Simulation summary

Within DFT-r2SCAN, AuSb2 on top of 6H-SiC(0001) is found to have an interfacial energy of 1.76 J/m^2. tetragonal TiAl(001) grown on rhombohedral CrCl3(0001) was studied in r2SCAN+rVV10, where its closest atomic contact across the interface equals 2.42 Å. monolayer phosphorene on a Ga(010) electrode was studied in r2SCAN+rVV10 with HSE06 band edges (remark: the sheet didn't stay whole; this method failed a lab check: a barrier's change between two contacts, against spectra), where its electron barrier height equals 0.692 eV and its hole barrier height equals 0.825 eV. Within r2SCAN+rVV10, cubic TiC(100) grown on spinel ZnRh2O4(100) (remark: this method failed a lab check: work of separation) is found to have a work of separation per unit area of 2.28 J/m^2. layered antiperovskite Na4OI2(001) grown on cubic FeSi(100) was studied in r2SCAN+rVV10, where its work of separation per unit area equals 0.80 J/m^2, its closest atomic contact across the interface equals 2.66 Å and its interface dipole potential step ΔV equals -1.09 eV. Within r2SCAN with HSE06 band edges, TiB2 on top of InP(110) (remark: this method failed a lab check: a barrier's change between two contacts on one III–V crystal; this method failed a lab check: a barrier's change between two nitrides or other such compounds on Si or Ge) is found to have an electron barrier height of 0.40 eV and a hole barrier height of 0.94 eV. Within DFT-r2SCAN, an amorphous Ta0.9Zr0.1O1.49N0.64/GaN stack (remark: a learned potential made the glass) is found to have a mass density of the insulator of 7.667 g/cm^3 and an electronic dielectric constant of the gate insulator of 5.262. P63/mmc TiSe(10-10) on P21/c CaTiSiO5(100) was studied in r2SCAN+rVV10, where its closest atomic contact across the interface equals 1.94 Å and its interface dipole potential step ΔV equals 0.15 eV. Within DFT-r2SCAN, VPt3 on top of 6H-SiC(000-1) is found to have an interfacial energy of 0.74 J/m^2. Experiment gives the interface of Ge with ZnSe a conduction band offset of 0.51 eV (ZnSe's edge is the higher, average of several measurements, amorphous and crystalline Ge, photoemission). cubic Ge(110) with a cubic ZnSe(110) overlayer was studied in DFT-HSE06 (remark: this method missed its lab check), where its electron barrier from Ge into ZnSe equals 0.09 eV. Within DFT-HSE06, tin replacing silicon at the interface between TiSi(111) and Si(001) (impurity sheet density 1.12×10¹⁴ cm⁻²) (remark: an idealized interface; the same calculation in r2SCAN failed its lab check) is found to have a segregation energy from bulk Si of -0.54 eV, a bulk-to-interface segregation energy ΔE_seg (TiSi bulk reference) of -1.84 eV, a partition energy ΔE_part (TiSi − Si) of 1.30 eV and a dopant-induced shift of the electron Schottky barrier of -0.01 eV. Within r2SCAN+rVV10 with HSE06 band edges, Fm-3m Cs2SnCl6(111) on P63/mmc GaSe(0001) is found to have a hole barrier from Cs2SnCl6 into GaSe of -2.42 eV and an electron barrier from GaSe into Cs2SnCl6 of -0.29 eV. Within r2SCAN+rVV10 with HSE06 band edges, cubic SrTl(110)/orthorhombic CaSc2O4(001) (remark: this method failed a lab check: a barrier's change between two metals on one substrate) is found to have an electron barrier height of 1.11 eV and a hole barrier height of 4.08 eV. hexagonal Cr2AlC(0001) grown on L12 NbRh3(111) was studied in r2SCAN+rVV10, where its work of separation per unit area equals 5.97 J/m^2, its closest atomic contact across the interface equals 2.59 Å and its contact potential difference Φ(Cr2AlC) − Φ(NbRh3) equals -0.24 eV. Within r2SCAN+rVV10 with HSE06 band edges, orthorhombic Rb2PtS2(001) with an orthorhombic ScAlN2(010) [wurtzite (10-10)] overlayer is found to have a hole barrier from ScAlN2 into Rb2PtS2 of -0.35 eV and an electron barrier from Rb2PtS2 into ScAlN2 of 1.45 eV. Within DFT-r2SCAN, ScNi on N-terminated diamond(111) is found to have an interfacial energy of 1.21 J/m^2. Within r2SCAN+rVV10, C15 ScNi2(111) grown on orthorhombic SrNbO3(010) is found to have a work of separation per unit area of 2.86 J/m^2, a closest atomic contact across the interface of 2.00 Å and a contact potential difference Φ(ScNi2) − Φ(SrNbO3) of 1.67 eV. Within DFT-r2SCAN, crystalline Cr3Ir on amorphous Al2O3 with 2 O/nm² between them (remark: a learned potential made the glass; this method failed its lab check) is found to have a gate electrode EWF of 4.688 eV. a crystalline Ag3Mo gate electrode on amorphous HfO2, with 4.5 O/nm² at the interface was studied in DFT-r2SCAN (remark: a learned potential made the glass; this method failed its lab check), where its gate electrode EWF equals 5.035 eV. Within DFT-r2SCAN, Lu3Si5 on c-BN(001) is found to have an interfacial energy of 2.92 J/m^2. Within r2SCAN+rVV10 with HSE06 band edges, orthorhombic Ca3VN3(001) with a tetragonal Na2HgO2(001) overlayer is found to have a hole barrier from Na2HgO2 into Ca3VN3 of -1.02 eV and an electron barrier from Ca3VN3 into Na2HgO2 of -0.14 eV. La(001)/Hf-terminated SrHfO3(101) (orthorhombic perovskite type) was studied in r2SCAN+rVV10 with HSE06 band edges, where its electron barrier height equals 1.01 eV. WB2 on top of CdTe(110) was studied in r2SCAN with HSE06 band edges (remark: this method failed its lab check), where its electron barrier height equals 0.22 eV and its hole barrier height equals 1.02 eV. Within r2SCAN+rVV10 with HSE06 band edges, cubic AlP(110) with a cubic FeSi(110) overlayer is found to have a hole barrier from FeSi into AlP of 1.19 eV and an electron barrier from AlP into FeSi of 0.38 eV.